DFT results

orthorhombic Ti2CTeSe [Cmcm, orthorhombic] | PET-MAD-S 1.6 (machine-learned potential) (remark: doubtful: it includes the strain energy of another functional's geometry) | ΔE_mix vs. I4/mmm Ti2CTe2 and I4/mmm Ti2CSe2: -8.543 meV per atom